Computed values

| formula | space group | case | method | remark | CBM effective mass [m0] |
|---|---|---|---|---|---|
| YInSi$_{2}$O$_{7}$ | C2, no. 5 | - | r2SCAN meta-GGA | - | 0.47 |
| RbZnLuBr6 | P312 | - | r²SCAN+D3(BJ)+SOC | - | 0.62 |
| Ba$_{2}$ZnO$_{2}$BrCl | Cm, no. 8 | - | r2SCAN meta-GGA | - | 0.44 |
| MgCu2SiS4 | I-42m | - | DFT-LDA | - | 0.24 |
| Ba$_{5}$Bi$_{2}$OS | P4/mmm, no. 123 | - | AK13 | - | 0.51 |
| BeCdHgSe$_{3}$ | P3m1, no. 156 | - | r2SCAN meta-GGA | - | 0.09 |
| CdSnO$_{3}$ | R3c, no. 161 | - | TM | - | 0.15 |
| ZnInAlS$_{4}$ | I$\bar{4}$, no. 82 | - | OFR2 | - | 0.25 |
| BeZn$_{4}$Se$_{3}$Te$_{2}$ | Imm2, no. 44 | - | DFT (PBEsol) | - | 0.12 |
| Ca$_{2}$MgO$_{3}$ | P$\bar{3}$m1, no. 164 | - | PBEsol+D3(BJ) | - | 0.64 |
| Na$_{2}$PbBr$_{4}$ | Cmmm, no. 65 | - | MS1 | - | 0.61 |
| cubic perovskite CsHgF$_{3}$ | - | (111) plane strained biaxially by -3.6% | r2SCAN meta-GGA | - | 0.35 |
| Sr$_{2}$Br$_{3}$Cl | P$\bar{4}$m2, no. 115 | - | r2SCAN meta-GGA | - | 0.34 |
| In$_{2}$Al$_{3}$P$_{2}$Sb$_{3}$ | R3m, no. 160 | - | mBEEF | doubtful: the gap is so narrow that the bands may be inverted | 0.12 |
| Na3TeO3F3 | R3 | - | r²SCAN+D4 | - | 0.69 |
| Mg$_{3}$Zn$_{5}$S$_{5}$Te$_{3}$ | P3m1, no. 156 | - | r2SCAN meta-GGA | - | 0.24 |